Calculated properties

We ran r2SCAN and HSE06 on BaPdIrO6 (space group P312) and found that its position of the strongest infrared absorption band is 497 1/cm, its intensity of the strongest IR band is 4989 km/mol, its infrared intensity sum is 7901 km/mol and its highest polar LO phonon frequency is 671 1/cm.
We ran DFT (r2SCAN) on NaNiIO6 (space group P312) and found that its position of the strongest infrared absorption band is 524 1/cm, its intensity of the strongest IR band is 2392 km/mol, its infrared intensity sum is 3944 km/mol and its highest polar LO phonon frequency is 729 1/cm.